First-principles data

trigonal Hg₅S₃Se₃Zn (space group #156); PET-OMat-S (machine-learned potential); energy of formation: -0.24 eV per atom